First-principles data

1. MoO2I2 adsorbed on Mo(321) precovered with 7.2 CH3 per nm², 1.11 nm² cell: rev-vdW-DF2 (remark: the layer rearranges into a higher form than its reference, and a lower one may exist; the search may have missed a lower arrangement of the layer) nearest-neighbor distance from adsorbate Mo to surface Mo 2.69 Å, minimum adsorbate–surface I–Mo distance 2.80 Å, minimum adsorbate–surface O–Mo distance 2.02 Å, longest Mo–I bond in the adsorbed species 2.84 Å, longest Mo–O bond in the adsorbed species 2.08 Å
2. MoF5 adsorbed on Si-terminated Mo3Si(110) precovered with 7.4 Cl per nm², 1.35 nm² cell: rev-vdW-DF2 (remark: the layer rearranges into a higher form than its reference, and a lower one may exist; it may split as it lands) nearest-neighbor distance from adsorbate Mo to surface Mo 2.53 Å, minimum adsorbate–surface Mo–Si distance 2.73 Å, minimum adsorbate–surface F–Mo distance 2.08 Å, minimum adsorbate–surface F–Si distance 1.70 Å, longest Mo–F bond in the adsorbed species 2.19 Å